DFT results

r2SCAN+rVV10 predicts that BL TiNI (remark: this method failed a lab check: normal stiffness) has a normal stiffness of 42.6 GPa/nm.
r2SCAN+rVV10 predicts that BL MnI2 (remark: this method failed a lab check: normal stiffness) has a normal stiffness of 35.1 GPa/nm.